{"compound": "AgCuZnSnTe4", "space_group": "I-4", "system": "temperature: 300", "method": "r2SCAN", "largest eigenvalue of κ_lat (r2SCAN, phonon BTE, T = 300 K) [W/m-K]": 3.60, "lattice contribution to the thermal conductivity at 300 K (directional average, single isotope per element, r2SCAN + BTE) [W/m-K]": 3.55, "four-phonon scattering rate of heat-carrying phonons normalized to their total rate at 300 K (Boltzmann equation, r2SCAN functional) [%]": 19.1, "Λ at κ_cum/κL = 0.5 (r2SCAN phonon BTE, 300 K) [nm]": 133.6, "r2SCAN phonon thermal conductivity in the a direction at 300 K from Boltzmann transport theory [W/m-K]": 3.60, "r2SCAN lattice thermal conductivity κL in the b direction at 300 K from the phonon Boltzmann equation [W/m-K]": 3.60}
{"compound": "Rb2Zn3SiAs4", "space_group": "C222", "method": "r²SCAN+rVV10", "largest eigenvalue of κ_lat (r2SCAN, phonon BTE, T = 300 K) [W/m-K]": 2.08}
{"compound": "KAlF4 (potassium aluminum fluoride)", "space_group": "P2_1/m", "method": "r2SCAN", "largest eigenvalue of κ_lat (r2SCAN, phonon BTE, T = 300 K) [W/m-K]": 5.09}
{"compound": "ZrVO4", "space_group": "C2/c", "system": "temperature: 300", "method": "r2SCAN", "remark": "without scattering by spins", "largest eigenvalue of κ_lat (r2SCAN, phonon BTE, T = 300 K) [W/m-K]": 9.51, "lattice contribution to the thermal conductivity at 300 K (directional average, single isotope per element, r2SCAN + BTE) [W/m-K]": 8.24, "r2SCAN phonon thermal conductivity in the a direction at 300 K from Boltzmann transport theory [W/m-K]": 8.52, "r2SCAN lattice thermal conductivity κL in the b direction at 300 K from the phonon Boltzmann equation [W/m-K]": 6.62, "κL,c(300 K) from DFT (r2SCAN) + phonon BTE [W/m-K]": 9.46}
{"compound": "SrGa2Te4 (strontium gallium telluride)", "space_group": "I-4", "method": "r2SCAN", "largest eigenvalue of κ_lat (r2SCAN, phonon BTE, T = 300 K) [W/m-K]": 0.88}
{"compound": "CaAl2As2 (calcium aluminum arsenide)", "space_group": "R-3m", "method": "r2SCAN", "largest eigenvalue of κ_lat (r2SCAN, phonon BTE, T = 300 K) [W/m-K]": 14.77}
{"compound": "CaCd2S3 (calcium cadmium sulfide)", "space_group": "Imm2", "method": "r²SCAN+rVV10", "largest eigenvalue of κ_lat (r2SCAN, phonon BTE, T = 300 K) [W/m-K]": 5.78}
{"compound": "Au2SiF8", "space_group": "P-1", "method": "r²SCAN+rVV10", "largest eigenvalue of κ_lat (r2SCAN, phonon BTE, T = 300 K) [W/m-K]": 3.89}
{"compound": "ordered ZnSn0.5Ge0.5N2", "space_group": "Pc", "system": "temperature: 300", "method": "r2SCAN", "largest eigenvalue of κ_lat (r2SCAN, phonon BTE, T = 300 K) [W/m-K]": 47.65, "lattice contribution to the thermal conductivity at 300 K (directional average, single isotope per element, r2SCAN + BTE) [W/m-K]": 46.48, "four-phonon scattering rate of heat-carrying phonons normalized to their total rate at 300 K (Boltzmann equation, r2SCAN functional) [%]": 3.9, "Λ at κ_cum/κL = 0.5 (r2SCAN phonon BTE, 300 K) [nm]": 415.4, "r2SCAN phonon thermal conductivity in the a direction at 300 K from Boltzmann transport theory [W/m-K]": 41.12, "r2SCAN lattice thermal conductivity κL in the b direction at 300 K from the phonon Boltzmann equation [W/m-K]": 41.92}
{"compound": "Li2Mg3Si2 (lithium magnesium silicide)", "space_group": "R3m", "method": "r2SCAN", "largest eigenvalue of κ_lat (r2SCAN, phonon BTE, T = 300 K) [W/m-K]": 3.56}
{"compound": "ordered Cd0.8Zn0.2Se", "space_group": "R3m", "method": "r²SCAN+rVV10", "largest eigenvalue of κ_lat (r2SCAN, phonon BTE, T = 300 K) [W/m-K]": 4.10, "isotope effect P = κ_pure/κ_nat − 1 on the lattice thermal conductivity at 300 K in vdW-corrected r2SCAN [%]": 1.5}
{"compound": "fergusonite LuNbO4", "space_group": "C2/c", "method": "r2SCAN", "largest eigenvalue of κ_lat (r2SCAN, phonon BTE, T = 300 K) [W/m-K]": 5.56}
{"compound": "layered perovskite Sr2TiO4", "method": "r2SCAN", "largest eigenvalue of κ_lat (r2SCAN, phonon BTE, T = 300 K) [W/m-K]": 6.57}
{"compound": "ordered Mg0.25Cd0.25Zn0.5Se", "space_group": "I-42m", "method": "r2SCAN", "largest eigenvalue of κ_lat (r2SCAN, phonon BTE, T = 300 K) [W/m-K]": 7.62}
{"compound": "La2SeS2", "space_group": "P-3m1", "method": "r2SCAN", "largest eigenvalue of κ_lat (r2SCAN, phonon BTE, T = 300 K) [W/m-K]": 2.86}
{"compound": "SmTiO3Cl", "space_group": "C2/m", "method": "r2SCAN", "largest eigenvalue of κ_lat (r2SCAN, phonon BTE, T = 300 K) [W/m-K]": 4.15}
{"compound": "Sc3GaO6 (scandium gallium oxide)", "space_group": "R-3", "method": "r2SCAN", "largest eigenvalue of κ_lat (r2SCAN, phonon BTE, T = 300 K) [W/m-K]": 13.08}
{"compound": "wurtzite MgSe", "space_group": "P63mc", "method": "r²SCAN+rVV10", "largest eigenvalue of κ_lat (r2SCAN, phonon BTE, T = 300 K) [W/m-K]": 25.99}
{"compound": "BeCdGe2P4", "space_group": "I-4", "method": "r2SCAN", "largest eigenvalue of κ_lat (r2SCAN, phonon BTE, T = 300 K) [W/m-K]": 21.34}
{"compound": "AgCuCdSiTe4", "space_group": "I-4", "method": "r²SCAN+rVV10", "largest eigenvalue of κ_lat (r2SCAN, phonon BTE, T = 300 K) [W/m-K]": 2.06}
{"compound": "Sc2SeS2", "space_group": "Fddd", "system": "temperature: 300", "method": "r²SCAN+rVV10", "largest eigenvalue of κ_lat (r2SCAN, phonon BTE, T = 300 K) [W/m-K]": 6.16, "lattice contribution to the thermal conductivity at 300 K (directional average, single isotope per element, r2SCAN + BTE) [W/m-K]": 5.79, "four-phonon scattering rate of heat-carrying phonons normalized to their total rate at 300 K (Boltzmann equation, r2SCAN functional) [%]": 3.8, "Λ at κ_cum/κL = 0.5 (r2SCAN phonon BTE, 300 K) [nm]": 69.7, "r2SCAN phonon thermal conductivity in the a direction at 300 K from Boltzmann transport theory [W/m-K]": 6.16, "r2SCAN lattice thermal conductivity κL in the b direction at 300 K from the phonon Boltzmann equation [W/m-K]": 5.57}
{"compound": "PtO2", "space_group": "P63mc", "method": "r²SCAN+rVV10", "largest eigenvalue of κ_lat (r2SCAN, phonon BTE, T = 300 K) [W/m-K]": 443.13}
{"compound": "CaSnO3 (calcium tin oxide)", "space_group": "R-3", "method": "r2SCAN", "largest eigenvalue of κ_lat (r2SCAN, phonon BTE, T = 300 K) [W/m-K]": 13.82}
{"compound": "ZnGaPS", "space_group": "R3m", "method": "r2SCAN", "largest eigenvalue of κ_lat (r2SCAN, phonon BTE, T = 300 K) [W/m-K]": 33.02, "lattice thermal conductivity enhancement on isotopic purification at 300 K (r2SCAN) [%]": 4.56}
{"compound": "CaCdZn2Se4", "space_group": "I-4", "method": "r²SCAN+rVV10", "largest eigenvalue of κ_lat (r2SCAN, phonon BTE, T = 300 K) [W/m-K]": 2.06}
{"compound": "Ruddlesden–Popper Ba3Sn2O7", "system": "temperature: 300", "method": "r2SCAN", "largest eigenvalue of κ_lat (r2SCAN, phonon BTE, T = 300 K) [W/m-K]": 6.27, "lattice contribution to the thermal conductivity at 300 K (directional average, single isotope per element, r2SCAN + BTE) [W/m-K]": 5.33, "four-phonon scattering rate of heat-carrying phonons normalized to their total rate at 300 K (Boltzmann equation, r2SCAN functional) [%]": 9.0, "Λ at κ_cum/κL = 0.5 (r2SCAN phonon BTE, 300 K) [nm]": 35.1, "r2SCAN phonon thermal conductivity in the a direction at 300 K from Boltzmann transport theory [W/m-K]": 6.27, "r2SCAN lattice thermal conductivity κL in the b direction at 300 K from the phonon Boltzmann equation [W/m-K]": 6.27}
{"compound": "AgScO2 (silver scandium oxide)", "space_group": "P6_3/mmc", "method": "r2SCAN", "largest eigenvalue of κ_lat (r2SCAN, phonon BTE, T = 300 K) [W/m-K]": 33.60, "lattice thermal conductivity enhancement on isotopic purification at 300 K (r2SCAN) [%]": 0.53}
{"compound": "Mg2VN3", "space_group": "Cmc21", "method": "r2SCAN", "largest eigenvalue of κ_lat (r2SCAN, phonon BTE, T = 300 K) [W/m-K]": 37.64}
{"compound": "Zn3BeS4 (zinc beryllium sulfide)", "space_group": "R3m", "method": "r2SCAN", "largest eigenvalue of κ_lat (r2SCAN, phonon BTE, T = 300 K) [W/m-K]": 19.32}
{"compound": "Sm3GaO6", "space_group": "Cmc21", "method": "r2SCAN", "largest eigenvalue of κ_lat (r2SCAN, phonon BTE, T = 300 K) [W/m-K]": 6.25}
{"compound": "BiTeCl", "space_group": "P6_3mc", "method": "r²SCAN+rVV10", "largest eigenvalue of κ_lat (r2SCAN, phonon BTE, T = 300 K) [W/m-K]": 3.33}
{"compound": "ordered Mg0.5Cd0.25Zn0.25S", "space_group": "I-42m", "method": "r²SCAN+rVV10", "largest eigenvalue of κ_lat (r2SCAN, phonon BTE, T = 300 K) [W/m-K]": 10.48}